Calculated properties

Ge incorporated on the As sublattice (GeAs) in luzonite Ga0.75Al0.25As (ordered alloy) was studied in DFT-HSE06, where its Ge–Ga nearest-neighbour bond length for charge 0 equals 2.42 angstrom and its displacement of Ge from the lattice site in charge state 0 equals 0.08 angstrom.